{"formula": "SiC₃O₈", "sg": "C2, no. 5", "xc": "r2SCAN", "speed of sound (longitudinal, polycrystalline) [km s⁻¹]": 8.577, "transverse acoustic velocity vT in polycrystalline form [km s⁻¹]": 5.613, "Debye temperature from elastic wave velocities [K]": 892.6}
{"formula": "barium aluminum niobate (Ba₂AlNbO₆)", "sg": "Fm3̄m, no. 225", "xc": "rSCAN", "heat of formation [eV per atom]": -3.23}
{"formula": "RbCsZnO₂", "sg": "I4mm, no. 107", "xc": "BLYP", "heat of formation [eV per atom]": -1.42}
{"formula": "PbGe₂Te₃", "sg": "Cm, no. 8", "xc": "rev-vdW-DF2", "directionally averaged hole effective mass (harmonic mean) [m₀]": 0.196, "Voigt–Reuss–Hill shear modulus [GPa]": 17.77, "Young's modulus E in the Hill approximation [GPa]": 44.71, "ν (Hill average)": 0.258, "speed of sound (longitudinal, polycrystalline) [km s⁻¹]": 2.922}
{"formula": "Zn₄Te₃Se", "sg": "Amm2, no. 38", "xc": "PBEsol", "directionally averaged hole effective mass (harmonic mean) [m₀]": 0.265}
{"formula": "nickel trialuminide (NiAl₃)", "sg": "C2/m, no. 12", "xc": "LDA", "near-Fermi-level density of states (DOS, window half-width ≈ 0.2 eV) [states/eV per atom]": 0.468, "average vF [10⁵ m/s]": 6.721}
{"formula": "ZnBiI", "sg": "Cmcm, no. 63", "case": "+1.6% strain applied along the [001] axis", "xc": "rVV10", "remark": "without LO-TO splitting", "highest optical phonon frequency at Γ [cm⁻¹]": 176}
{"formula": "ZnCu₃O₄", "sg": "Pm3̄m, no. 221", "xc": "RPA@r2SCAN", "heat of formation [eV per atom]": -0.81}